GGA-PBEsol predicts that Ti₃Au [P4/mmm, tetragonal] (-1% biaxial strain in the (001) plane) has a D(E) averaged from about 0.2 eV below to about 0.2 eV above EF of 1.017 states/eV per atom, an average Fermi velocity of 2.060 10⁵ m/s, a ΔE vs. the undeformed cell of 0.933 meV/atom and an average in-plane normal stress (+ tensile, − compressive) of -0.811 GPa.